Calculated properties

formula, space group, functional, calculated bandgap [eV], experiment
AgSbSe, Pnma, DFT-HSE06, 0.61, -
AlSb, P42/mnm, r²SCAN+D4, 1.09, AlSb (F-43m): band gap = 1.65 eV (indirect)